Compound & Symmetry & Case & Method & Density of states within about 0.2 eV of the Fermi level [states/eV per atom] \\
\hline
Zr3TaC2N2 & R-3m & (11-20) surface, 4.8 Å film & r2SCAN+SOC & 0.428 \\